Calculated properties

At the r²SCAN level, Nb₆SnSb [Pm3̄] shows a states at the Fermi level per eV per atom of its element (Nb 4d) of 1.28, a states at the Fermi level per eV per atom of its element (Sn 5s) of 0.030, a states at the Fermi level per eV per atom of its element (Sn 5p) of 0.26, a states at the Fermi level per eV per atom of its element (Sb 5s) of 0.024 and a states at the Fermi level per eV per atom of its element (Sb 5p) of 0.15.

According to r²SCAN, Y₂ZrCo [Pnma] has a states at the Fermi level per eV per atom of its element (Y 4d) of 0.85, a states at the Fermi level per eV per atom of its element (Zr 4d) of 1.32 and a states at the Fermi level per eV per atom of its element (Co 3d) of 0.63.

According to r²SCAN, TiTaCo₂ [Fm3̄m] has a states at the Fermi level per eV per atom of its element (Ti 3d) of 1.25, a states at the Fermi level per eV per atom of its element (Ta 5d) of 1.15 and a states at the Fermi level per eV per atom of its element (Co 3d) of 0.36.

According to r²SCAN, VRuP [Pnma] has a states at the Fermi level per eV per atom of its element (V 3d) of 0.50, a states at the Fermi level per eV per atom of its element (Ru 4d) of 0.21 and a states at the Fermi level per eV per atom of its element (P 3p) of 0.049.

At the r²SCAN level, La₂Al₃Ge [Pmm2] shows a states at the Fermi level per eV per atom of its element (La 5d) of 0.72, a states at the Fermi level per eV per atom of its element (La 4f) of 0.057, a states at the Fermi level per eV per atom of its element (Al 3p) of 0.18, a states at the Fermi level per eV per atom of its element (Ge 4s) of 0.007 and a states at the Fermi level per eV per atom of its element (Ge 4p) of 0.098.

According to r²SCAN, Pd12Sn3Te [P4/mmm] has a states at the Fermi level per eV per atom of its element (Pd 4d) of 0.22, a states at the Fermi level per eV per atom of its element (Sn 5s) of 0.040, a states at the Fermi level per eV per atom of its element (Sn 5p) of 0.20, a states at the Fermi level per eV per atom of its element (Te 5s) of 0.058 and a states at the Fermi level per eV per atom of its element (Te 5p) of 0.84.

According to r²SCAN, Ac2Fe2Si2C [C2/m] has a states at the Fermi level per eV per atom of its element (Ac 6d) of 0.16, a states at the Fermi level per eV per atom of its element (Ac 5f) of 0.038, a states at the Fermi level per eV per atom of its element (Fe 3d) of 0.26, a states at the Fermi level per eV per atom of its element (Si 3p) of 0.094 and a states at the Fermi level per eV per atom of its element (C 2p) of 0.045.

At the r²SCAN level, V2IrPd5 [Amm2] shows a states at the Fermi level per eV per atom of its element (V 3d) of 1.26, a states at the Fermi level per eV per atom of its element (Ir 5d) of 0.69 and a states at the Fermi level per eV per atom of its element (Pd 4d) of 0.39.